At the PET-OMAD-S (machine-learned potential) level, Cu₂CaSi [P6₃/mmc] shows a c44 of 20.81 GPa, a Poisson's ratio (Voigt–Reuss–Hill average) of 0.239, a longitudinal acoustic velocity (polycrystalline average) of 5.106 km/s, a v_t (polycrystal) of 2.989 km/s and a θ_D from elastic constants of 380.5 K.
According to PET-OMat-S (machine-learned potential), TlYGeBr₆ [P312] has a c44 of 4.95 GPa, a Poisson's ratio (Voigt–Reuss–Hill average) of 0.330, a longitudinal acoustic velocity (polycrystalline average) of 2.201 km/s, a v_t (polycrystal) of 1.109 km/s and a θ_D from elastic constants of 110.3 K.
At the SevenNet-0 (machine-learned potential) level, CuPt₃Ca₂ [R-3m] shows a c44 of 23.66 GPa, a Poisson's ratio (Voigt–Reuss–Hill average) of 0.373, a longitudinal acoustic velocity (polycrystalline average) of 3.918 km/s, a v_t (polycrystal) of 1.766 km/s and a θ_D from elastic constants of 223.7 K.
At the PET-OMat-S (machine-learned potential) level, MoVSi [P-62m] shows a c44 of 128.4 GPa, a Poisson's ratio (Voigt–Reuss–Hill average) of 0.289, a longitudinal acoustic velocity (polycrystalline average) of 7.051 km/s, a v_t (polycrystal) of 3.843 km/s and a θ_D from elastic constants of 531.1 K.
According to SevenNet-l3i5+D3(BJ) (machine-learned potential), SnLiRbCl₆ [P312] has a c44 of 9.09 GPa, a Poisson's ratio (Voigt–Reuss–Hill average) of 0.310, a longitudinal acoustic velocity (polycrystalline average) of 3.083 km/s, a v_t (polycrystal) of 1.619 km/s and a θ_D from elastic constants of 175.4 K.
At the Stillinger-Weber (force field) level, Cd3SSeTe [P63mc] shows a c44 of 26.46 GPa, a Poisson's ratio (Voigt–Reuss–Hill average) of 0.268, a longitudinal acoustic velocity (polycrystalline average) of 3.947 km/s, a v_t (polycrystal) of 2.224 km/s and a θ_D from elastic constants of 240.8 K.
According to MACE-MPA-0 (machine-learned potential), IrNi2AgO6 [R3] has a c44 of 40.77 GPa and a Poisson's ratio (Voigt–Reuss–Hill average) of 0.361.
According to DFT-r2SCAN, InGaAsSb [P3m1] has a c44 of 23.93 GPa, a Poisson's ratio (Voigt–Reuss–Hill average) of 0.265, a longitudinal acoustic velocity (polycrystalline average) of 4.181 km/s, a v_t (polycrystal) of 2.363 km/s and a θ_D from elastic constants of 255.7 K.
At the MACE-MPA-0 (machine-learned potential) level, In₂AuNi₂ [P4/mbm] shows a c44 of 38.95 GPa, a Poisson's ratio (Voigt–Reuss–Hill average) of 0.372, a longitudinal acoustic velocity (polycrystalline average) of 3.447 km/s, a v_t (polycrystal) of 1.558 km/s and a θ_D from elastic constants of 204.3 K.
According to PET-OMAD-S (machine-learned potential), Au₅Lu₃ [P-62m] has a c44 of 48.31 GPa, a maximum phonon frequency at Γ (simulation cell) of 133.3 cm^-1, a Poisson's ratio (Voigt–Reuss–Hill average) of 0.324, a longitudinal acoustic velocity (polycrystalline average) of 3.189 km/s, a v_t (polycrystal) of 1.627 km/s and a θ_D from elastic constants of 197.9 K.
According to SevenNet-0 (machine-learned potential), VHf₂C₃ [I4/mmm] has a c44 of 90.64 GPa, a Poisson's ratio (Voigt–Reuss–Hill average) of 0.303, a longitudinal acoustic velocity (polycrystalline average) of 6.311 km/s, a v_t (polycrystal) of 3.353 km/s and a θ_D from elastic constants of 494.4 K.
According to PET-OMAD-S (machine-learned potential), PdAu2In [I-4m2] has a c44 of 34.14 GPa, a Poisson's ratio (Voigt–Reuss–Hill average) of 0.411, a longitudinal acoustic velocity (polycrystalline average) of 3.493 km/s, a v_t (polycrystal) of 1.360 km/s and a θ_D from elastic constants of 178.7 K.
At the PET-OMat-S (machine-learned potential) level, Hf2Ni2Au [P4/mbm] shows a c44 of 78.68 GPa, a Poisson's ratio (Voigt–Reuss–Hill average) of 0.328, a longitudinal acoustic velocity (polycrystalline average) of 4.216 km/s, a v_t (polycrystal) of 2.135 km/s and a θ_D from elastic constants of 282.1 K.
According to MACE-MPA-0 (machine-learned potential), Sn₃AgNi₁₂ [P4/mmm] has a c44 of 101.8 GPa and a Poisson's ratio (Voigt–Reuss–Hill average) of 0.299.
According to PET-OMat-S (machine-learned potential), CuAgCo₂ [R3m] has a c44 of 39.15 GPa, a Poisson's ratio (Voigt–Reuss–Hill average) of 0.334, a longitudinal acoustic velocity (polycrystalline average) of 4.779 km/s, a v_t (polycrystal) of 2.387 km/s and a θ_D from elastic constants of 339.5 K.
At the DFT-PBEsol level, ordered Hg₀.₇₅Zn₀.₂₅Se [I-42m] shows a c44 of 24.84 GPa, a Poisson's ratio (Voigt–Reuss–Hill average) of 0.359, a longitudinal acoustic velocity (polycrystalline average) of 3.208 km/s, a v_t (polycrystal) of 1.503 km/s and a θ_D from elastic constants of 167.5 K.
At the PET-OMat-S (machine-learned potential) level, FeZr₃ [P4/mmm] shows a c44 of 20.23 GPa, a Poisson's ratio (Voigt–Reuss–Hill average) of 0.371, a longitudinal acoustic velocity (polycrystalline average) of 4.479 km/s, a v_t (polycrystal) of 2.031 km/s and a θ_D from elastic constants of 253.4 K.
At the MACE-MPA-0 (machine-learned potential) level, TaCs₃O₄ [I-42m] shows a c44 of 7.31 GPa, a Poisson's ratio (Voigt–Reuss–Hill average) of 0.384, a longitudinal acoustic velocity (polycrystalline average) of 2.654 km/s, a v_t (polycrystal) of 1.152 km/s and a θ_D from elastic constants of 127.5 K.
According to SG4, Au₃RbSe₂ [P-3m1] has a c44 of 11.31 GPa, a Poisson's ratio (Voigt–Reuss–Hill average) of 0.270, a longitudinal acoustic velocity (polycrystalline average) of 1.673 km/s, a v_t (polycrystal) of 0.939 km/s and a θ_D from elastic constants of 102.2 K.
At the PET-OMat-S (machine-learned potential) level, GaNb₄Sb₂ [I4/mcm] shows a c44 of 68.13 GPa, a Poisson's ratio (Voigt–Reuss–Hill average) of 0.261, a longitudinal acoustic velocity (polycrystalline average) of 5.099 km/s, a v_t (polycrystal) of 2.899 km/s and a θ_D from elastic constants of 354.5 K.
At the PET-OMat-S (machine-learned potential) level, TiScSi [P4/nmm] shows a c44 of 51.74 GPa and a Poisson's ratio (Voigt–Reuss–Hill average) of 0.280.
According to PET-OMAD-S (machine-learned potential), Cd2HgSe2Te [P3m1] has a c44 of 11.22 GPa, a Poisson's ratio (Voigt–Reuss–Hill average) of 0.370, a longitudinal acoustic velocity (polycrystalline average) of 3.137 km/s, a v_t (polycrystal) of 1.425 km/s and a θ_D from elastic constants of 153.5 K.
At the MACE-MPA-0 (machine-learned potential) level, SnIrCa [P-62m] shows a c44 of 42.62 GPa, a Poisson's ratio (Voigt–Reuss–Hill average) of 0.323, a longitudinal acoustic velocity (polycrystalline average) of 3.732 km/s, a v_t (polycrystal) of 1.907 km/s and a θ_D from elastic constants of 227.6 K.
According to MACE-MPA-0 (machine-learned potential), Co₂RbSe₂ [I4/mmm] has a c44 of 17.78 GPa, a Poisson's ratio (Voigt–Reuss–Hill average) of 0.249, a longitudinal acoustic velocity (polycrystalline average) of 3.191 km/s, a v_t (polycrystal) of 1.843 km/s and a θ_D from elastic constants of 219.2 K.